First-principles data

compound; symmetry; case; functional; remark; result; lab value
tetragonal Ca2Ir3As4; P4mm, tetragonal; uniaxial [001] strain of -0.75%; r2SCAN; doubtful; density of states N(E) averaged over approximately E_F ± 0.2 eV 0.357 states/eV per atom; -
tetragonal YCuZnGe2; I4mm, tetragonal; -; PBEsol; -; density of states N(E) averaged over approximately E_F ± 0.2 eV 0.280 states/eV per atom; -
ZrTa3Si3Ge; Pm; -; PBEsol; -; density of states N(E) averaged over approximately E_F ± 0.2 eV 0.532 states/eV per atom; -
tetragonal Ru2PtAl3; P4/mmm, tetragonal; at a pressure of 20 GPa; r2SCAN; -; density of states N(E) averaged over approximately E_F ± 0.2 eV 0.390 states/eV per atom; -
orthorhombic Rh5Al3; Cmmm, orthorhombic; (001) biaxial strain, ε_∥ = +1%, ε_⊥ = 0; r2SCAN; -; "density of states N(E) averaged over approximately E_F ± 0.2 eV 0.550 states/eV per atom; E_strain 3.907 meV/atom; direction-averaged in-plane stress σ_ip (positive for tension) 4.766 GPa"; -
1T-vanadium diselenide; -; -; rVV10; -; "density of states N(E) averaged over approximately E_F ± 0.2 eV 0.537 states/eV per atom; Fermi-surface average of v_F 2.815 10⁵ m/s; spin polarisation near the Fermi level 6.80 %; maximum site-projected spin moment 0.832 μ_B"; -
tetragonal RbGeO; I4/mmm, tetragonal; at a pressure of 3 GPa; vdW-DF2; -; density of states N(E) averaged over approximately E_F ± 0.2 eV 0.227 states/eV per atom; -
AgIn3N2Se2; P-4m2; -; HSE06; -; density of states N(E) averaged over approximately E_F ± 0.2 eV 0.104 states/eV per atom; -
tetragonal SrPtSn2Ge; I4mm, tetragonal; -; HSE06; -; "density of states N(E) averaged over approximately E_F ± 0.2 eV 0.219 states/eV per atom; Hill-averaged shear modulus G_H 35.90 GPa; modulus of elasticity (Hill average) 92.95 GPa; elastic stiffness constant C11 124.5 GPa; elastic stiffness constant C12 40.31 GPa; elastic stiffness constant C13 56.20 GPa"; -
Pd2In3; P-3m1; +2.4% biaxial strain in the (0001) plane; HSEsol; -; density of states N(E) averaged over approximately E_F ± 0.2 eV 0.257 states/eV per atom; -
CsCl-type lead selenide; -; at a pressure of 2 GPa; r2SCAN; doubtful; density of states N(E) averaged over approximately E_F ± 0.2 eV 0.331 states/eV per atom; -
orthorhombic Ni3Fe; Pmmn, orthorhombic; -; r2SCAN; -; "density of states N(E) averaged over approximately E_F ± 0.2 eV 0.678 states/eV per atom; spin polarisation near the Fermi level -63.18 %; maximum site-projected spin moment 3.075 μ_B"; Ni3Fe (Cu3Au type (L1_2), Pm-3m): ordered moment 2.97 μB (for Fe, 298 K, neutron diffraction and magnetization)
orthorhombic NiCu6; Fmmm, orthorhombic; -; EV93; -; density of states N(E) averaged over approximately E_F ± 0.2 eV 0.426 states/eV per atom; -
AsP3; R3m; -2.25% biaxial strain in the (0001) plane, other dimensions held; HSE06+D3(BJ); -; "density of states N(E) averaged over approximately E_F ± 0.2 eV 0.150 states/eV per atom; Fermi-surface average of v_F 7.216 10⁵ m/s"; -
Ti3Co5; Cmmm; -; BEEF-vdW; -; "density of states N(E) averaged over approximately E_F ± 0.2 eV 0.619 states/eV per atom; spin polarisation near the Fermi level -18.30 %; maximum site-projected spin moment 0.548 μ_B"; -
CrIr4Rh2Pd; P-4m2; -; r2SCAN; -; "density of states N(E) averaged over approximately E_F ± 0.2 eV 0.901 states/eV per atom; spin polarisation near the Fermi level 16.33 %; maximum site-projected spin moment 2.192 μ_B"; -